Computed values

When a (100)-oriented film of Pd2Au3In2 (~9 Å thick, indexed on the ordered crystal's axes, outermost Pd replaced by Cu) is calculated with PBEsol, the mean NN distance is 2.637 Å, the thickness excluding van der Waals radii is 6.527 Å and the first-neighbor distance from a substitutional site to the film's host atoms is 2.508 Å.